At the PBEsol on HSE06 geometries level, a complex of a F interstitial defect and Ga-site Mn in wurtzite gallium nitride (P6$_{3}$mc, No. 186) (charge 0, spin 3/2, about Cs symmetry, nucleus: Ga with 4 N at 1.93 to 1.96 Å, 3.19 Å from the atom with the most spin, mean of 2 alike) shows an e²qQ/h for ⁶⁹Ga of 6.70 MHz and a N↑ − N↓ in the atom's Voronoi cell of 0.005 electrons.